Formula, Space group, Functional, Remark, Energy of mixing from ScAlO3 and InAlO3 in the R32 structure [meV/atom]
ScInAl₂O₆, #146, DFT-PBEsol, doubtful: it includes the strain energy of another functional's geometry, -0.090